Formula, Symmetry, Case, Functional, Result
CaY₂Te₃, P3̄m1, "(112̄0) surface, 6.5 Å film", PBEsol, mean density of states in a window of roughly ±0.2 eV centred on E_F 0.420 states/eV per atom
Hf₂VS₆, R3̄, "ultrathin sheet, 2 layers", r2SCAN+rVV10, mean density of states in a window of roughly ±0.2 eV centred on E_F 0.336 states/eV per atom; spin polarisation in the vicinity of the Fermi level 98.21 %; maximum spin magnetic moment on a single atom 1.177 Bohr magnetons
Mg₄Au₂In, R3̄m, -, rev-vdW-DF2, mean density of states in a window of roughly ±0.2 eV centred on E_F 0.357 states/eV per atom
La₄YAu₅, P4/mmm, "(110) surface, 10.4 Å film", HSE06, mean density of states in a window of roughly ±0.2 eV centred on E_F 0.716 states/eV per atom